First-principles data

Cl2 adsorbed on dried amorphous SiO2, with strained, exposed Si and 1.4 free OH per nm², coverage 0.69 per nm², intact | r2SCAN+rVV10 (remark: one small patch, and a learned potential made the glass; the surface is metastable, as it has a lower form) | d_min(Cl_ads···O_surf), nonbonded: 2.67 Å | maximum adsorption-induced Cl–Cl bond length change: 0.023 Å